Calculated properties

At the PBEsol ΔSCF on r²SCAN+rVV10 geometries level, a C atom (in C7H19HfN2O; bonded to 3 H and O) of the adsorbed product of the step O-Hf(NEtMe)3* + MeOH → O-Hf(NEtMe)2(OMe)* + HNEtMe (earlier: Hf(NEtMe)4 binds at O-H and loses NEtMe as HNEtMe) on (101) face of alpha-cristobalite SiO₂ carrying 4.9 hydroxyls per square nanometre as single silanols (adsorption density 0.61 nm⁻²) (remark: its lab check passed, but had no case like this; the product may have lower forms) shows a C 1s core ionization energy (relative to the vacuum level of the surface with no adsorbate, calibrated using one experimental peak) of 291.54 eV.